Formula  Space group  Functional  Mean distance from the P site to its 7 nearest neighbours [Å]
GaNaP  C2/m, #12  PBEsol  2.707